Calculations on a sheet of MoTe2 (two layers, parallel, Te over a hollow) with optB88-vdW yield a computed minimum direct energy gap of 1.030 eV.
Calculations on a sheet of BiSbSeTe2 (two layers, parallel, Te over Se) with HSE06 yield a computed minimum direct energy gap of 0.760 eV.
With r2SCAN+D3(BJ), we obtain for a 2D slab of GaSe (two layers, turned 180°, Se over Ga) a computed minimum direct energy gap of 2.003 eV.
With HSE06@PBE, we obtain for a sheet of GaS a computed minimum direct energy gap of 3.601 eV.
Calculations on a 2D slab of InS (two layers, turned 180°, S over S) with LDA yield a computed minimum direct energy gap of 1.351 eV.
With PBE+D3(BJ), we obtain for a 2D slab of WSeTe (two layers, turned 180°, Te over Se) a computed minimum direct energy gap of 0.911 eV.
Calculations on a 2D slab of Bi2Se2Te (two layers, parallel, Se over Bi) with PBE+D3(BJ) yield a computed minimum direct energy gap of 0.854 eV.
Calculations on a 2D slab of InTe with HSE06 yield a computed minimum direct energy gap of 2.268 eV.
With HSEsol, we obtain for a 2D slab of GaTe (two layers, parallel, Te over Te) a computed minimum direct energy gap of 2.159 eV.
With r2SCAN+D3(BJ), we obtain for a 2D slab of CuI (two layers, turned 180°, I over a hollow) a computed minimum direct energy gap of 2.332 eV.
Calculations on a sheet of WSSe (two layers, turned 180°, Se over a hollow) with GLLB-SC yield a computed minimum direct energy gap of 1.548 eV.
Calculations on a 2D slab of ordered In0.5Ga0.5S (two layers, turned 180°, S over In) with PBE+rVV10L yield a computed minimum direct energy gap of 1.450 eV.
Calculations on a 2D slab of SnSSe with HSEsol yield a computed minimum direct energy gap of 2.101 eV.
With HSE06@PBE, we obtain for a 2D slab of PtS2 (two layers, parallel, S over Pt) a computed minimum direct energy gap of 2.257 eV.